DFT results

With r2SCAN+rVV10, we obtain for Ba<sub>2</sub>FeSe<sub>3</sub> (space group Pnma, orthorhombic) a spacing between the uppermost valence band and the next one of like spin of 0.00 eV.
With r2SCAN+rVV10, we obtain for Na<sub>3</sub>CePr<sub>2</sub>S<sub>6</sub> (space group C2/m, monoclinic) a spacing between the uppermost valence band and the next one of like spin of 1.96 eV and a magnitude of the VBM offset between spin channels of 1.95 eV.
With r2SCAN+rVV10, we obtain for Tl2Ag2PuSe4 (space group C2/m) a spacing between the uppermost valence band and the next one of like spin of 0.00 eV.
With r2SCAN+U, we obtain for Tl<sub>3</sub>MnV<sub>2</sub>F<sub>9</sub> (space group P-3m1, trigonal) a spacing between the uppermost valence band and the next one of like spin of 0.00 eV and a magnitude of the VBM offset between spin channels of 0.00 eV.
With r2SCAN+rVV10, we obtain for KTcBrCl6 (space group C2) a spacing between the uppermost valence band and the next one of like spin of 0.01 eV.
With r2SCAN+U, we obtain for Na<sub>2</sub>Li<sub>3</sub>FeO<sub>4</sub> (space group Pnnm, orthorhombic) a spacing between the uppermost valence band and the next one of like spin of 0.13 eV.
With DFT (r2SCAN), we obtain for KMn(SeO4)2 (space group P-1) a spacing between the uppermost valence band and the next one of like spin of 1.03 eV.
With r2SCAN+U, we obtain for Mg<sub>3</sub>VO<sub>4</sub> (space group Cmmm, orthorhombic) a spacing between the uppermost valence band and the next one of like spin of 0.01 eV.